First-principles data

formula  case  theory  remark  result
hydroxyl-terminated monoclinic HfO2 (-111) (terminal OH: 2.3 nm⁻², bridging OH: 2.3 nm⁻², H2O: 2.3 nm⁻²)  N atom (bonded to 2 C and Hf; N-C 1.44 to 1.46 Å, N-Hf 2.04 Å) of intact adsorbed Hf(NMe2)4, adsorption density 0.76 nm⁻²  HSE06 ΔSCF on r²SCAN+rVV10 geometries  its lab check passed, but had no case like this; at best metastable, as a reacted form is lower; a bond of the surface opens  binding energy E_b of the nitrogen 1s level with respect to the vacuum level of the surface without adsorbates (calibrated to one measured line) 402.42 eV
α-SiO2(0001) (quartz) with 9.7 geminal Si–OH groups per nm²  Cl atom (bonded to Si; one of 2 alike) of intact adsorbed SiCl2, adsorption density 0.70 nm⁻²  HSE06 ΔSCF on r²SCAN+rVV10 geometries  its lab check passed, but had no case like this  binding energy E_b of the chlorine 2p3/2 level with respect to the vacuum level of the surface without adsorbates (calibrated to one measured line) 204.49 eV